PtHCl(CO)2 + AlH3 → PtH2(CO)2 + AlH2Cl (gas-phase ligand exchange)
functional: ωB97X-D3(BJ)
internuclear separation of the reacting Pt–Cl bond in the first reactant: 2.29 Å
Mayer bond order of the reacting Pt-Cl bond in the first reactant: 0.80
Pt Hirshfeld charge (first reactant): 0.22 e
bond distance d(Al–H) (reactant 2, reacting bond): 1.59 Å
MBO(Al–H) for the reacting bond in the second reactant: 0.95
net atomic charge of Al in the second reactant from Hirshfeld analysis: 0.49 e